Computed values

With HSE06, with r2SCAN's spin-orbit correction, we obtain for Cu2InGaO4 (space group P-3m1) a calculated photodiode band gap of 1.88 eV.
With G0W0 from r2SCAN, with r2SCAN's spin-orbit correction, we obtain for ordered Ge0.75Si0.25 (space group P3m1) (wavelength: 940, thickness: 600, diameter: 5, bias: 1.2, gap: G0W0, bands: hse06) a calculated photodiode band gap of 0.66 eV.
Calculations on MgIn2O4 (space group R3m) with HSE06, with r2SCAN's spin-orbit correction yield a calculated photodiode band gap of 2.54 eV.
With HSE06, with r2SCAN's spin-orbit correction, we obtain for AgBS2 (space group I-42d) (wavelength: 355, thickness: 2000, diameter: 80, bias: 5, gap: HSE06, bands: semilocal) a calculated photodiode band gap of 2.99 eV.
Calculations on orpiment (As2S3) with HSE06, with r2SCAN's spin-orbit correction yield a calculated photodiode band gap of 2.72 eV.
Calculations on SrNdGaGeO6 (space group P-1) (wavelength: 248, thickness: 2000, diameter: 50, bias: 3, gap: HSE06, bands: semilocal) with HSE06, without spin-orbit coupling (remark: 4f levels left out) yield a calculated photodiode band gap of 4.29 eV.
With HSE06, with r2SCAN's spin-orbit correction, we obtain for beta-GaS (space group P63/mmc) a calculated photodiode band gap of 2.40 eV.
With HSE06, with r2SCAN's spin-orbit correction, we obtain for orthorhombic perovskite SrHfO3 (space group Pnma) (wavelength: 193, thickness: 2000, diameter: 80, bias: 5, gap: HSE06, bands: semilocal) a calculated photodiode band gap of 5.75 eV.
Calculations on Ba6Mg12Bi11Sb (space group P31m) (wavelength: 980, thickness: 1000, diameter: 20, bias: 1, gap: HSE06, bands: hse06) with HSE06, with r2SCAN's spin-orbit correction yield a calculated photodiode band gap of 0.57 eV.
Calculations on KGeAs (space group P63mc) (wavelength: 630, thickness: 600, diameter: 10, bias: 0.5, gap: HSE06, bands: semilocal) with HSE06, with r2SCAN's spin-orbit correction yield a calculated photodiode band gap of 0.88 eV.
Calculations on InTe (space group R3m) (wavelength: 940, thickness: 600, diameter: 5, bias: 1.2, gap: HSE06, bands: hse06) with HSE06, with r2SCAN's spin-orbit correction yield a calculated photodiode band gap of 0.91 eV.
Calculations on As2O5 (space group C2/c) (wavelength: 213, thickness: 1000, diameter: 30, bias: 2, gap: HSE06, bands: semilocal) with HSE06, with r2SCAN's spin-orbit correction yield a calculated photodiode band gap of 3.94 eV.